DFT results

* SiGe (R-3m), -2% uniaxial strain along [11-20]: GGA-PBEsol average volume per atom 21.2 Å³ per atom
* TaSbO5 (I4mm, no. 107), at 2.5 GPa: HSE06@PBE calculated direct gap E_g,dir 3.749 eV
* ThGd (Pm-3m, no. 221): r²SCAN (remark: not the ground state) calculated bandgap 0.00 eV
* NiPSe3 (nickel phosphorus triselenide) (R3, no. 146), -0.75% biaxial strain in the (0001) plane: r2SCAN+rVV10 a 6.094 angstrom, lattice parameter c 19.76 angstrom, volumetric mass density 5.121 g/cc, mean nearest-neighbour distance 2.265 angstrom, minimum first-shell coordination distance d_min of Ni 2.543 angstrom, first-shell Ni bond distance (max.) 2.544 angstrom